DFT results

Within r2SCAN, monoclinic SnSi₃O₈ [P2/m] is found to have a ΘD (elastic) of 926.9 K.

triclinic MgIn₂SeSTe₂ [P1] was studied in MACE-MPA-0 (machine-learned potential), where its ΘD (elastic) equals 178.1 K.

hexagonal intermetallic ZrAgAl [P6̄m2] was studied in SOGGA, where its ΘD (elastic) equals 383.9 K.

SrMgZn2 [R-3m] was studied in HSE06, where its ΘD (elastic) equals 235.3 K.

Within PBEsol, orthorhombic cadmium oxide (CdO) [Cmc2₁] is found to have a ΘD (elastic) of 209.6 K. In experiments on CdO (cubic, Fm-3m), the Debye temperature is 415 K.

monoclinic molybdenum boride (MoB₃) [C2/m] was studied in PBEsol, where its ΘD (elastic) equals 874.9 K.

tetragonal tungsten germanide (WGe₂) [I4/mmm] was studied in r2SCAN, where its ΘD (elastic) equals 469.5 K.

Within r2SCAN, ScSb2InO6 [R3] (remark: doubtful) is found to have a ΘD (elastic) of 322.9 K.

rhombohedral silver sodium bismuth bromide (AgNa₂BiBr₆) [R3] was studied in PBEsol, where its ΘD (elastic) equals 128.3 K.

Within PBEsol, tetragonal Mg₅S₄Te [I4̄m2] is found to have a ΘD (elastic) of 286.4 K.

Within HSE06, ScYTa2O8 [P2] is found to have a ΘD (elastic) of 435.5 K.

trigonal cesium potassium silver telluride (CsKAg₂Te₂) [P3̄m1] was studied in r2SCAN, where its ΘD (elastic) equals 174.0 K.

rhombohedral intermetallic Zr₂VMo [R3̄m] was studied in r2SCAN, where its ΘD (elastic) equals 292.8 K.

orthorhombic intermetallic CuSn₄ [Ccce] was studied in PBEsol, where its ΘD (elastic) equals 178.1 K.

Within GFN1-xTB (tight binding), Ga3AlSbAs3 [Pmm2] is found to have a ΘD (elastic) of 267.0 K.

trigonal Mg₂GeO₄ [P3̄m1] was studied in PBEsol, where its ΘD (elastic) equals 590.7 K.